With r2SCAN + a Boltzmann size-effect model, we obtain for MnP-type NiSi ((010) surface orientation, in-plane transport direction orthogonal to [100], no grain boundaries, purely diffuse surface scattering) (remark: not checked against measurements; its bulk resistivity comes from a calculation that missed its lab check) a ρ_film (5 nm, 295 K) of 19.9 μΩ-cm, a ρ_film (10 nm, 295 K) of 15.2 μΩ-cm and a ρ_film (20 nm, 295 K) of 12.5 μΩ-cm.

With RPBE + a Boltzmann size-effect model, we obtain for γ-TiCu in P4/nmm (monocrystalline, zero surface specularity, mean over crystallographic orientations) (remark: not checked against measurements; its bulk resistivity comes from a calculation that missed its lab check) a ρ_film (5 nm, 295 K) of 30.8 μΩ-cm, a ρ_film (10 nm, 295 K) of 25.0 μΩ-cm, a ρ_film (20 nm, 295 K) of 22.1 μΩ-cm and a ρ_film (50 nm, 295 K) of 20.4 μΩ-cm.

Calculations on D019 MoRh3 in P63/mmc ((10-10) top surface, current along [0001], single crystal with fully diffuse surfaces) with r2SCAN + a Boltzmann size-effect model (remark: not checked against measurements; its bulk resistivity comes from a calculation that missed its lab check) yield a ρ_film (5 nm, 295 K) of 25.2 μΩ-cm, a ρ_film (10 nm, 295 K) of 22.5 μΩ-cm and a ρ_film (20 nm, 295 K) of 20.9 μΩ-cm.

With r2SCAN + a Boltzmann size-effect model, we obtain for Pt2Al3 in P-3m1 (monocrystalline, zero surface specularity, mean over crystallographic orientations) (remark: not checked against measurements; its bulk resistivity comes from a calculation that missed its lab check) a ρ_film (5 nm, 295 K) of 22.9 μΩ-cm, a ρ_film (10 nm, 295 K) of 15.4 μΩ-cm, a ρ_film (20 nm, 295 K) of 11.1 μΩ-cm and a ρ_film (50 nm, 295 K) of 8.29 μΩ-cm.

Calculations on D019 Al3Y ((0001) surface orientation, in-plane transport direction orthogonal to [11-20], no grain boundaries, purely diffuse surface scattering) with r2SCAN + a Boltzmann size-effect model (remark: not checked against measurements; its bulk resistivity comes from a calculation that missed its lab check) yield a ρ_film (5 nm, 295 K) of 53.0 μΩ-cm, a ρ_film (10 nm, 295 K) of 37.9 μΩ-cm and a ρ_film (20 nm, 295 K) of 29.9 μΩ-cm.

Calculations on Li2IrIn in F-43m (monocrystalline, zero surface specularity, mean over crystallographic orientations) with PBEsol + a Boltzmann size-effect model (remark: not checked against measurements; its bulk resistivity comes from a calculation that missed its lab check) yield a ρ_film (5 nm, 295 K) of 17.7 μΩ-cm, a ρ_film (10 nm, 295 K) of 12.8 μΩ-cm, a ρ_film (20 nm, 295 K) of 10.1 μΩ-cm and a ρ_film (50 nm, 295 K) of 8.39 μΩ-cm.

Calculations on Os2Al3 in I4/mmm ((101) top surface, current along [010], single crystal with fully diffuse surfaces) with r2SCAN + a Boltzmann size-effect model (remark: not checked against measurements; its bulk resistivity comes from a calculation that missed its lab check) yield a ρ_film (5 nm, 295 K) of 18.8 μΩ-cm, a ρ_film (10 nm, 295 K) of 14.6 μΩ-cm and a ρ_film (20 nm, 295 K) of 12.2 μΩ-cm.

With r2SCAN + a Boltzmann size-effect model, we obtain for nickeline (NiAs) in P63/mmc ((10-10) surface orientation, in-plane transport direction orthogonal to [-12-10], no grain boundaries, purely diffuse surface scattering) (remark: not checked against measurements; its bulk resistivity comes from a calculation that missed its lab check; the lattice has imaginary phonons at 295 K in one or more functionals) a ρ_film (5 nm, 295 K) of 22.1 μΩ-cm, a ρ_film (10 nm, 295 K) of 18.0 μΩ-cm and a ρ_film (20 nm, 295 K) of 15.8 μΩ-cm.

Calculations on AlB2-type ScB2 in P6/mmm ((0001) surface orientation, in-plane transport direction orthogonal to [11-20], no grain boundaries, purely diffuse surface scattering) with r2SCAN + a Boltzmann size-effect model (remark: not checked against measurements; its bulk resistivity comes from a calculation that missed its lab check) yield a ρ_film (5 nm, 295 K) of 16.1 μΩ-cm, a ρ_film (10 nm, 295 K) of 12.3 μΩ-cm and a ρ_film (20 nm, 295 K) of 10.3 μΩ-cm.

With r2SCAN + a Boltzmann size-effect model, we obtain for NiAs-type NiSb ((10-10) single crystal, transport along [-12-10], fully diffuse surface scattering (p = 0)) (remark: not checked against measurements; its bulk resistivity comes from a calculation that missed its lab check) a ρ_film (5 nm, 295 K) of 16.1 μΩ-cm, a ρ_film (10 nm, 295 K) of 12.3 μΩ-cm and a ρ_film (20 nm, 295 K) of 10.1 μΩ-cm.

Calculations on Al in Fm-3m ((111) top surface, current along [10-1], single crystal with fully diffuse surfaces) with r2SCAN + a Boltzmann size-effect model yield a ρ_film (5 nm, 295 K) of 6.97 μΩ-cm, a ρ_film (10 nm, 295 K) of 4.66 μΩ-cm and a ρ_film (20 nm, 295 K) of 3.41 μΩ-cm.

Calculations on CaCu5-type SrCu5 ((10-11) surface orientation, in-plane transport direction orthogonal to [-12-10], no grain boundaries, purely diffuse surface scattering) with r2SCAN + a Boltzmann size-effect model (remark: not checked against measurements; its bulk resistivity comes from a calculation that missed its lab check) yield a ρ_film (5 nm, 295 K) of 28.4 μΩ-cm, a ρ_film (10 nm, 295 K) of 19.5 μΩ-cm and a ρ_film (20 nm, 295 K) of 14.8 μΩ-cm.

Calculations on tetragonal Mo5Si3 (monocrystalline, zero surface specularity, mean over crystallographic orientations) with r2SCAN + spin-orbit coupling + a Boltzmann size-effect model (remark: not checked against measurements; its bulk resistivity comes from a calculation that missed its lab check) yield a ρ_film (5 nm, 295 K) of 60.1 μΩ-cm, a ρ_film (10 nm, 295 K) of 51.8 μΩ-cm, a ρ_film (20 nm, 295 K) of 47.7 μΩ-cm and a ρ_film (50 nm, 295 K) of 45.5 μΩ-cm.

With r2SCAN + a Boltzmann size-effect model, we obtain for NiB in Cmcm ((110) surface orientation, in-plane transport direction orthogonal to [001], no grain boundaries, purely diffuse surface scattering) (remark: not checked against measurements; its bulk resistivity comes from a calculation that missed its lab check) a ρ_film (5 nm, 295 K) of 18.7 μΩ-cm, a ρ_film (10 nm, 295 K) of 14.5 μΩ-cm and a ρ_film (20 nm, 295 K) of 12.2 μΩ-cm.

Calculations on NbPd2 in Immm ((100) surface orientation, in-plane transport direction orthogonal to [010], no grain boundaries, purely diffuse surface scattering) with r2SCAN + a Boltzmann size-effect model (remark: not checked against measurements; its bulk resistivity comes from a calculation that missed its lab check) yield a ρ_film (5 nm, 295 K) of 30.6 μΩ-cm, a ρ_film (10 nm, 295 K) of 25.8 μΩ-cm and a ρ_film (20 nm, 295 K) of 23.2 μΩ-cm.

With r2SCAN + a Boltzmann size-effect model, we obtain for WAlB MAB phase ((101) surface orientation, in-plane transport direction orthogonal to [10-1], no grain boundaries, purely diffuse surface scattering) (remark: not checked against measurements; its bulk resistivity comes from a calculation that missed its lab check) a ρ_film (5 nm, 295 K) of 121 μΩ-cm, a ρ_film (10 nm, 295 K) of 90.6 μΩ-cm and a ρ_film (20 nm, 295 K) of 73.6 μΩ-cm.

With r2SCAN + a Boltzmann size-effect model, we obtain for AlB2-type MgB2 in P6/mmm ((10-11) top surface, current in that plane and perpendicular to [-12-10], single crystal with fully diffuse surfaces) (remark: not checked against measurements; its bulk resistivity comes from a calculation that missed its lab check) a ρ_film (5 nm, 295 K) of 14.0 μΩ-cm, a ρ_film (10 nm, 295 K) of 10.4 μΩ-cm and a ρ_film (20 nm, 295 K) of 8.28 μΩ-cm.

Calculations on TaB in Cmcm ((011) single crystal, transport along [100], fully diffuse surface scattering (p = 0)) with r2SCAN + a Boltzmann size-effect model (remark: not checked against measurements; its bulk resistivity comes from a calculation that missed its lab check) yield a ρ_film (5 nm, 295 K) of 34.3 μΩ-cm, a ρ_film (10 nm, 295 K) of 23.7 μΩ-cm and a ρ_film (20 nm, 295 K) of 17.7 μΩ-cm.

Calculations on Mg2Ni3Si in R-3m (monocrystalline, zero surface specularity, mean over crystallographic orientations) with PBEsol + a Boltzmann size-effect model (remark: not checked against measurements; its bulk resistivity comes from a calculation that missed its lab check) yield a ρ_film (5 nm, 295 K) of 43.6 μΩ-cm, a ρ_film (10 nm, 295 K) of 31.5 μΩ-cm, a ρ_film (20 nm, 295 K) of 24.9 μΩ-cm and a ρ_film (50 nm, 295 K) of 20.8 μΩ-cm.

With r2SCAN + a Boltzmann size-effect model, we obtain for LaCu2 in P6/mmm ((10-11) top surface, current along [-12-10], single crystal with fully diffuse surfaces) (remark: not checked against measurements; its bulk resistivity comes from a calculation that missed its lab check) a ρ_film (5 nm, 295 K) of 24.8 μΩ-cm, a ρ_film (10 nm, 295 K) of 20.6 μΩ-cm and a ρ_film (20 nm, 295 K) of 18.5 μΩ-cm.

Calculations on rock-salt NbC in Fm-3m ((111) top surface, current along [10-1], single crystal with fully diffuse surfaces) with r2SCAN + a Boltzmann size-effect model (remark: not checked against measurements; its bulk resistivity comes from a calculation that missed its lab check) yield a ρ_film (5 nm, 295 K) of 32.7 μΩ-cm, a ρ_film (10 nm, 295 K) of 28.3 μΩ-cm and a ρ_film (20 nm, 295 K) of 26.3 μΩ-cm.

Calculations on MgAl2 in I41/amd ((100) surface orientation, in-plane transport direction orthogonal to [010], no grain boundaries, purely diffuse surface scattering) with r2SCAN + a Boltzmann size-effect model (remark: not checked against measurements; its bulk resistivity comes from a calculation that missed its lab check) yield a ρ_film (5 nm, 295 K) of 14.4 μΩ-cm, a ρ_film (10 nm, 295 K) of 10.5 μΩ-cm and a ρ_film (20 nm, 295 K) of 8.45 μΩ-cm.

Calculations on C49 TiSi2 in Cmcm ((101) surface orientation, in-plane transport direction orthogonal to [10-1], no grain boundaries, purely diffuse surface scattering) with r2SCAN + a Boltzmann size-effect model (remark: not checked against measurements; its bulk resistivity comes from a calculation that missed its lab check) yield a ρ_film (5 nm, 295 K) of 85.5 μΩ-cm, a ρ_film (10 nm, 295 K) of 62.2 μΩ-cm and a ρ_film (20 nm, 295 K) of 49.4 μΩ-cm.

Calculations on LaPd2Si2 in I4/mmm (monocrystalline, zero surface specularity, mean over crystallographic orientations) with PBEsol + a Boltzmann size-effect model (remark: not checked against measurements; its bulk resistivity comes from a calculation that missed its lab check) yield a ρ_film (5 nm, 295 K) of 35.1 μΩ-cm, a ρ_film (10 nm, 295 K) of 28.4 μΩ-cm, a ρ_film (20 nm, 295 K) of 24.8 μΩ-cm and a ρ_film (50 nm, 295 K) of 22.7 μΩ-cm.